{"compound": "CHOH adsorbed on Ir(111) precovered with 1.9 hfac per nm²", "system": "1.61 nm² cell, hfac: hexafluoroacetylacetonate", "method": "optB88-vdW//rev-vdW-DF2", "remark": "the same calculation in rev-vdW-DF2 missed its lab check on clean surfaces", "formation energy relative to CH4(g), H2O(g) and H2(g) [eV]": 0.83}
{"compound": "Pt(CH3)3Cp adsorbed on Si-terminated PtSi(011) (axes b < a < c) precovered with 17.7 Pt per nm²", "system": "1.58 nm² cell", "method": "optB88-vdW//rev-vdW-DF2", "remark": "the same calculation in rev-vdW-DF2 missed its lab check on clean surfaces; it binds differently on the clean surface", "change in adsorption energy relative to the clean surface (positive = weaker binding) [eV]": -1.14}
{"compound": "Si on Ge's site in free-standing monolayer GeS (puckered)", "method": "hybrid DFT (HSE06)", "remark": "one charge is never the lowest in HSE06 (negative U); an unsure charge correction; such values missed their lab check", "transition level ε(2−/−) measured from the VBM [eV]": 2.54, "transition level ε(2−/−) measured down from the CBM [eV]": -0.08, "Fermi-level position of the -1/-2 charge-state transition, with the vacuum level as zero [eV]": -3.05}
{"compound": "beta-Si3N4", "space_group": "P63/m", "system": "Hf on Si's site next to a vacancy of N, on the N site with 3 Si neighbours at a mean 1.73 Å, net spin 1 μB at charge 0 and 0 μB at charge -1", "method": "DFT (r2SCAN)", "remark": "such values missed their lab check", "FWHM at 0 K of the luminescence from electron capture by a centre of charge 0 [eV]": 0.52, "emission linewidth at 0 K for hole capture by the -1 charge state [eV]": 0.51}
{"compound": "product complex of the gas-phase abstraction Co(tmeda)Cl2 + O → Co(CH3N(CH2)CH2CH2N(CH3)CH3)Cl2 + OH", "system": "quartet; tmeda: tetramethylethylenediamine", "method": "ωB97X-D3(BJ)", "entropy difference ΔS vs. free reactants (298 K, 1 bar) [J/(mol K)]": -120.4, "length of the additional Co-O bond between the two reactants [angstrom]": 1.91, "Co-O MBO (additional reactant–reactant bond)": 0.63, "overall charge on the first reactant's atoms by Hirshfeld (stockholder) partitioning [e]": 0.42, "N_α − N_β on the first reactant fragment": 2.90}
{"compound": "ScAl", "space_group": "Pm-3m", "system": "Ga migration by the vacancy mechanism, on Al's site, paired with a vacancy of Al", "method": "PBEsol on r2SCAN geometries", "remark": "the same calculation in r2SCAN missed its lab check; the whole cell distorts, so it may depend on the cell's size; an upper bound", "Q at fixed vacancy concentration [eV]": 2.51}
{"compound": "c-elemental silicon", "system": "pair made of a substitutional B dopant and a substitutional Pt dopant, total magnetization (μB): 1 for q = 0, 0 for q = -1", "method": "HISS", "remark": "this method missed its lab check", "transition level ε(−/0) measured from the VBM [eV]": 0.90, "transition level ε(−/0) measured down from the CBM [eV]": 0.52}
{"compound": "a-InGaZnO (In:Ga:Zn = 3:1:1)", "system": "O atom (bonded to 1 In and 2 Ga; to 2 In and 2 Ga without the defect; 3.76 Å from the defect) at interstitial H (charge -1; as a hydroxyl; nearest metals Ga at 2.5 Å, In at 2.6 Å, In at 2.6 Å, Ga at 2.6 Å and In at 3.1 Å)", "method": "LAK on r2SCAN geometries", "remark": "such values missed their lab check; a learned potential made the glass; metals trap two of the electrons, and in HSE06 such forms are almost never as stable as charge +1", "¹⁷O C_Q [MHz]": 4.85}
{"compound": "WO2Cl2 adsorbate on tetragonal WSi2(112) (Si termination) precovered with CH3 at 4.8 nm⁻²", "system": "periodic surface cell of 1.24 square nanometres", "method": "r2SCAN+rVV10//rev-vdW-DF2", "remark": "the same calculation in rev-vdW-DF2 missed its lab check on clean surfaces; the surface itself rearranges; the layer rearranges into a higher form than its reference, and a lower one may exist", "E_ad (negative = bound) [eV]": -1.45}
{"compound": "amorphous In-Ga-Zn oxide (In:Ga:Zn = 4:2:3)", "system": "In atom (neighbours O at 2.11, 2.13, 2.14 and 2.22 Å; nearest metal Ga at 3.14 Å; 1.69 Å from the defect) with the most spin in its sphere at an O vacancy with one H 3.5 Å away (charge 0; as H on metal; the missing O was bonded to 1 In, 1 Ga and 2 Zn; the metals nearest to the vacant site are In at 1.7 Å, In at 2.2 Å, In at 2.3 Å, Zn at 2.9 Å and Ga at 3.4 Å)", "method": "DFT (r2SCAN)", "remark": "not checked against measurements; a learned potential made the glass; this method's Ga and In couplings were 30 to 70% too small in two measured radicals; the isotropic part lacks core polarization; this form is never the stable one in HSE06", "¹¹⁵In isotropic hyperfine coupling constant [MHz]": 2253, "¹¹⁵In hyperfine interaction along the principal axis of weakest coupling [MHz]": 2171, "¹¹⁵In hyperfine interaction along the principal axis of second-strongest coupling [MHz]": 2174, "¹¹⁵In hyperfine coupling tensor principal component (largest in magnitude) [MHz]": 2415}
{"compound": "rocksalt magnesium monoxide", "system": "pair made of a N atom occupying an O lattice site and a vacancy on the O sublattice, charge 0, spin 1/2, about C2v symmetry, nucleus: O with 6 Mg at 2.09 to 2.13 Å, 2.09 Å from the atom with the most spin, mean of 4 alike", "method": "r2SCAN on HSE06 geometries", "¹⁷O quadrupole coupling constant [MHz]": -0.57, "Voronoi spin population of the atom [electrons]": 0.021}
{"compound": "W(NtBu)2(NMe2)2 adsorbed on hydroxylated wurtzite ZnO(0001), with 5.6 bridging OH per nm²", "system": "molecular adsorbate, areal density 0.69 nm⁻²", "method": "ωB97M-V//r2SCAN+rVV10", "remark": "not checked against measurements; the slab has an unscreened polarization field; a bond of the surface opens", "energy of adsorption, negative when adsorption is favorable [eV]": -2.49}
{"compound": "a-InGaZnO (In:Ga:Zn = 1:3:2)", "system": "mean spectrum of 8 random O atoms, undefected host, quenched structure no. 8, broadening width 1 eV, energies corrected to reproduce the experimental peak in ZnO", "method": "r2SCAN with a full core hole", "remark": "such values missed their lab check; a learned potential made the glass", "O K-edge XANES onset energy at σ = 0.25 Mb [eV]": 532.46, "centre of gravity of the oxygen K-edge X-ray absorption spectrum over 528–548 eV [eV]": 538.65, "X-ray absorption peak energy E_p (O K edge, 1st of 3 peaks) [eV]": 535.0, "energy position of oxygen K-edge XANES peak 2 of 3 [eV]": 537.9, "E_peak (O K-edge absorption, peak 3 of 3) [eV]": 545.1}
{"compound": "2H-aluminium nitride", "system": "pair made of an O atom occupying a N lattice site and a Sc atom occupying an Al lattice site, charge -1, atom: Sc with 3 N at 2.06 to 2.21 Å and 1 O at 2.08 Å, part of the defect", "method": "PBEsol ΔSCF on r2SCAN geometries", "remark": "such values missed their lab check, which had only other elements", "Sc 2p core-level shift with respect to Sc_Al in the 0 charge state [eV]": -1.32}
{"compound": "a-InGaZnO (In:Ga:Zn = 1:2:1)", "system": "O atom (bonded to 3 Ga; 3.73 Å from the defect) at interstitial H (charge -1; as a hydroxyl; nearest metals Ga at 2.2 Å, Zn at 2.4 Å, Zn at 2.5 Å, Ga at 2.5 Å and Zn at 2.6 Å)", "method": "DFT (r2SCAN)", "remark": "such values missed their lab check; a learned potential made the glass; metals trap two of the electrons, and in HSE06 such forms are almost never as stable as charge +1; includes a lasting rearrangement of the glass", "¹⁷O C_Q [MHz]": 5.59, "quadrupolar asymmetry": 0.37}
{"compound": "Si on Ga's site with added H near the interface of Si3N4 on the polar faces of GaN", "system": "d = 0.8 Å into GaN, interface 1: Ga-polar GaN(0001)/Si3N4", "method": "TASK", "remark": "one site in one model; its depth differs with its charge; the same calculation in HSE06 missed its lab check", "ε(+2/0) − E_VBM, GaN [eV]": 2.19}
{"compound": "monoclinic zirconium(IV) oxide", "space_group": "P21/c", "system": "Co atom occupying a Zr lattice site, charge +1, spin 2, about C1 symmetry, nucleus: Co with 6 O at 1.73 to 2.19 Å, part of the defect and with the most spin", "method": "PBEsol on HSE06 geometries", "remark": "a lower, rearranged state exists; the ground state is unsure; another electronic state than HSE06's", "Voronoi spin population of the atom [electrons]": 2.246}
{"compound": "a-InGaZnO (In:Ga:Zn = 4:1:1)", "system": "In atom (bonded to 5 O; 2.87 Å from the defect) at an O vacancy holding two H (charge +2; as one H on metal and a hydroxyl; the missing O was bonded to 4 In; nearest metals In at 2.1 Å, In at 2.3 Å, In at 2.5 Å, In at 2.6 Å and Ga at 3.3 Å)", "method": "DFT (r2SCAN)", "remark": "not checked against measurements; a learned potential made the glass; without the cell's charged background, about 0.2 eV higher per unit of positive charge; with the core hole its sign may differ", "In 1s BE shift (initial state only) vs. mean In BE of the defect-free film [eV]": 0.16, "initial-state In 1s core-level binding energy shift relative to the same atom in the defect-free structure [eV]": 0.59}
{"compound": "a-InGaZnO (In:Ga:Zn = 2:1:3)", "system": "Zn atom (bonded to 4 O; 2.48 Å from the defect) at interstitial H (charge -1; as a hydroxyl; nearest metals Zn at 2.3 Å, Zn at 2.3 Å, Zn at 2.5 Å, Zn at 2.6 Å and Zn at 2.8 Å)", "method": "DFT (r2SCAN)", "remark": "such values missed their lab check; a learned potential made the glass; metals trap two of the electrons, and in HSE06 such forms are almost never as stable as charge +1; includes a lasting rearrangement of the glass; the sign means little, as η is near 1", "⁶⁷Zn NQCC (C_Q) [MHz]": 17.4, "quadrupolar asymmetry": 0.92}
{"compound": "surface reaction SiH2Cl2(ads) → SiHCl2(ads) + H(ads) on Co/Si-terminated CoSi(100) initially covered with PF3 at 4.3 per nm²", "system": "periodic surface cell of 1.17 square nanometres", "method": "r2SCAN+rVV10//rev-vdW-DF2", "remark": "not checked against measurements; the slab's lower magnetic state isn't used", "reaction energy with each species adsorbed separately [eV]": -0.11}
{"compound": "added In atom in a-In2O3", "system": "charge q = +3, E_F − E_VBM = E_g/2, mean of the per-cell minimum-energy sites", "method": "PBEsol on r2SCAN geometries", "remark": "not checked against measurements; a learned potential made the glass; the glass settled further in some cells", "incorporation energy with respect to bulk In [eV]": -4.08, "solution energy referenced to the isolated In atom [eV]": -6.80}
{"compound": "NaCl-type GaN with 4.17% Li and 8.33% Hf substitution on the cation sublattice", "system": "fully relaxed, single Ga42Hf4Li2N48 SQS", "method": "r2SCAN+rVV10", "CN_eff(N)": 5.8, "average bond length of N [angstrom]": 2.118}
{"compound": "a free-standing (-111) film of 6 cation layers cut from monoclinic (P21/c) Hf0.5Zr0.5O2", "system": "Hf and Zr in alternate planes, with 2 H2O taken up on each face, doped with 1 La for Hf and 1 interstitial H per 44 Å² cell, dopants in the middle layers", "method": "one-shot HSE06 on r2SCAN+rVV10 orbitals and geometries", "remark": "not checked against measurements", "dissolution energy of hexagonal La2O3 together with H2O (displaced host cations form monoclinic HfO2) [eV per La]": 1.007}
{"compound": "Ni replacing Si at the Σ5 (310) symmetric tilt boundary about [001] in fluorite-structured CoSi2", "system": "one solute per 0.89 nm² of GB, occupying the most loosely packed Si site", "method": "DFT (r2SCAN)", "remark": "not checked against measurements", "segregation energy from substitutional solution in the CoSi2 bulk (negative when the solute is bound) [eV]": -1.57}
{"compound": "the reaction CH2OH* → CH2* + OH* on Rh(100)", "method": "rev-vdW-DF2", "remark": "this method missed its lab check", "intrinsic activation energy of the surface step, from the adsorbed reactant [eV]": 0.60}
{"compound": "(-111) facet of monoclinic HfO2 with an added HCl loading of 0.8 per nm² on the formerly bare surface", "system": "recoil ejection of HfCl from the surface, single trajectory, E_recoil = 22.91 eV, HfCl with its bridging ligands kicked collectively along the outward normal, 6 Hf–O + 2 Cl–Hf bonds to the surface, Hf depth 1.82 Å below the top atom, cell area 1.31 nm², 0 K, leaving fragment = kicked atoms + ligands still attached − any lost", "method": "r2SCAN molecular dynamics", "height gained by the departing fragment at t = 11.8 fs [angstrom]": 0.53, "height gained by the departing fragment at t = 23.8 fs [angstrom]": 1.02, "height gained by the departing fragment at t = 37.3 fs [angstrom]": 1.53, "height gained by the departing fragment at t = 52.3 fs [angstrom]": 2.03, "height gained by the departing fragment at t = 68.8 fs [angstrom]": 2.52, "height gained by the departing fragment at t = 88.3 fs [angstrom]": 3.01}
{"compound": "α-cristobalite SiO2(101) with 4.9 single silanols per nm²", "system": "band of the torsion of OH bonded to Si (the lower in wavenumber of 2 such; one mode per cell) at the reacting site after the step O-Ru(C5H5)(CO)2* + H2O → O-Ru(OH)(CO)2* + CpH (earlier: RuCpEt(CO)2 binds at O-H and loses Et as C2H6), 1.6 nm² cell", "method": "rev-vdW-DF2", "remark": "not checked against measurements; the product may have lower forms; less sure, as it couples to atoms that were held", "out-of-plane IR intensity per cell [km/mol]": 1.5}
{"compound": "HfZrO4", "space_group": "Pc", "system": "W on Hf's site next to interstitial O, polar orthorhombic phase, Hf and Zr in alternate (001) planes, charge +1, spin 1/2, about C1 symmetry, nucleus: O with 1 W at 1.91 Å, 1 O at 1.97 Å, 1 Hf at 2.18 Å and 1 Zr at 2.46 Å, part of the defect, 1.97 Å from the atom with the most spin", "method": "r2SCAN on HSE06 geometries", "remark": "this charge is never the stable one; in a test radical the isotropic part was over 25% off the all-electron value", "isotropic ¹⁷O hyperfine constant A_iso [MHz]": -83.1, "axial component of the ¹⁷O hyperfine tensor, (A∥ − A_iso)/2 [MHz]": -59.6}
{"compound": "CrF3(01-12) at its fivefold site", "system": "reaction Cr* + 3 F* + 2 HNMe2(g) → Cr vacancy + CrF(NMe2)2(g) + 2 HF(g) at a top Cr atom (originally bonded to 5 F), 1.27 nm² cell", "method": "HSE06-D3(BJ)//r2SCAN+rVV10", "remark": "r2SCAN+rVV10 missed its lab check on which materials etch; includes a rearrangement of the surface", "ΔE_overall per atom removed [eV]": 6.71}
{"compound": "Ni3Si (trinickel silicide)", "space_group": "Pm-3m", "system": "Bi atom occupying a Si lattice site", "method": "DFT (r2SCAN)", "remark": "not checked against measurements", "solution energy of Bi relative to bulk Bi and bulk Si [eV]": 3.46}
{"compound": "amorphous In-Ga-Zn oxide (In:Ga:Zn = 2:3:1)", "system": "Ga atom (with a share of the trapped electrons; neighbours O at 1.93, 1.97, 2.04 and 2.25 Å; nearest metal Ga at 2.38 Å; 4.48 Å from the defect) at interstitial H (charge -1; as a hydroxyl; nearest metals Ga at 2.1 Å, Ga at 2.3 Å, In at 2.4 Å, Zn at 2.7 Å and Zn at 3.2 Å)", "method": "LAK ΔSCF on r2SCAN geometries", "remark": "not checked against measurements; a learned potential made the glass; the structure isn't a minimum in HSE06; metals trap two of the electrons, and in HSE06 such forms are almost never as stable as charge +1; without the cell's charged background, about 0.2 eV higher per unit of positive charge", "Ga 2p chemical shift in binding energy, referenced to the average of all Ga sites in the defect-free film [eV]": -0.58}
{"compound": "Gd:HfO2 in the antipolar Pbca phase, 6.25 cation% Gd, with compensating V_O on 1.56% of O sites", "system": "film constrained in plane to the (001) net of the polar phase, biaxially strained by -2%, own lowest-energy orientation, alloy modeled by one Hf30Gd2O63 SQS", "method": "r2SCAN+rVV10", "CN_eff(Gd)": 6.9, "average bond length of Gd [angstrom]": 2.315, "CN_eff(Hf)": 6.6, "average bond length of Hf [angstrom]": 2.127, "CN_eff(O)": 3.4, "average bond length of O [angstrom]": 2.131}